Computed values

Calculations on a two-dimensional crystal of ZrAsBr (bilayer, 180° twist, As on top of Br) with LDA (remark: doubtful) yield an IP of 5.05 eV.